| Formula | Space group | Method | Result |
|---|---|---|---|
| ordered BaZr0.75Ti0.25O3 | P4/mmm | r2SCAN | mean Bader basin volume (Ba) 22.0 Å³; mean Bader basin volume (Zr) 9.8 Å³; mean Bader basin volume (Ti) 7.2 Å³; mean Bader basin volume (O) 13.6 Å³ |
| Ca-Au-Sn compound CaAu10Sn | Pmmm | r2SCAN | mean Bader basin volume (Ca) 14.8 Å³; mean Bader basin volume (Au) 20.8 Å³; mean Bader basin volume (Sn) 24.9 Å³ |
| Sr-Rh-Zn compound SrRhZn3 | P4/nmm | r2SCAN | mean Bader basin volume (Sr) 19.8 Å³; mean Bader basin volume (Rh) 24.6 Å³; mean Bader basin volume (Zn) 19.5 Å³ |
| C5H4AgN2O6Re | P21/c | r²SCAN+rVV10 | mean Bader basin volume (Ag) 19.6 Å³; mean Bader basin volume (Re) 11.8 Å³; mean Bader basin volume (C) 8.6 Å³; mean Bader basin volume (O) 17.1 Å³; mean Bader basin volume (N) 13.3 Å³; mean Bader basin volume (H) 4.1 Å³ |
| C7H7AgO3S | P21/c | r²SCAN+rVV10 | mean Bader basin volume (Ag) 18.3 Å³; mean Bader basin volume (H) 6.7 Å³; mean Bader basin volume (C) 10.7 Å³; mean Bader basin volume (O) 14.5 Å³; mean Bader basin volume (S) 5.1 Å³ |
| Sr-La-Zn compound Sr4LaZn5 | P4/mmm | r2SCAN | mean Bader basin volume (Sr) 22.0 Å³; mean Bader basin volume (La) 26.4 Å³; mean Bader basin volume (Zn) 34.5 Å³ |
| ErAl3C3 (erbium aluminum carbide) | P63/mmc | r2SCAN | mean Bader basin volume (Er) 13.2 Å³; mean Bader basin volume (Al) 4.5 Å³; mean Bader basin volume (C) 19.9 Å³ |
| Ti-Ir-Ga compound Ti3Ir2Ga3 | P-62m | r2SCAN | mean Bader basin volume (Ti) 9.7 Å³; mean Bader basin volume (Ir) 21.7 Å³; mean Bader basin volume (Ga) 17.7 Å³ |
| LaCoPdSi2 (lanthanum cobalt palladium silicide) | I-4m2 | r2SCAN | mean Bader basin volume (La) 20.3 Å³; mean Bader basin volume (Co) 14.2 Å³; mean Bader basin volume (Pd) 19.2 Å³; mean Bader basin volume (Si) 16.7 Å³ |
| W-Mo compound W2Mo | I4/mmm | r2SCAN | mean Bader basin volume (W) 16.3 Å³; mean Bader basin volume (Mo) 14.9 Å³ |
| Ce2Zn5Sn | Cmcm | r2SCAN | mean Bader basin volume (Ce) 22.4 Å³; mean Bader basin volume (Zn) 18.1 Å³; mean Bader basin volume (Sn) 31.6 Å³ |
| Cs2RbTaPo4 | I-42m | r²SCAN+rVV10 | mean Bader basin volume (Cs) 41.7 Å³; mean Bader basin volume (Rb) 32.4 Å³; mean Bader basin volume (Ta) 21.0 Å³; mean Bader basin volume (Po) 60.3 Å³ |
| Sr11LaFe6Mo6O36 | P1 | r²SCAN+U | mean Bader basin volume (Sr) 15.7 Å³; mean Bader basin volume (La) 17.6 Å³; mean Bader basin volume (Fe) 7.4 Å³; mean Bader basin volume (Mo) 9.2 Å³; mean Bader basin volume (O) 12.6 Å³ |
| SrAu2GaGe | P4/nmm | r2SCAN | mean Bader basin volume (Sr) 18.7 Å³; mean Bader basin volume (Au) 25.9 Å³; mean Bader basin volume (Ga) 17.0 Å³; mean Bader basin volume (Ge) 19.0 Å³ |
| CdGe(PO4)2 | C2/m | r2SCAN | mean Bader basin volume (Cd) 14.7 Å³; mean Bader basin volume (Ge) 5.8 Å³; mean Bader basin volume (P) 2.8 Å³; mean Bader basin volume (O) 13.8 Å³ |
| Na2AuSn3 | P63/mmc | r2SCAN | mean Bader basin volume (Na) 9.9 Å³; mean Bader basin volume (Au) 32.7 Å³; mean Bader basin volume (Sn) 33.6 Å³ |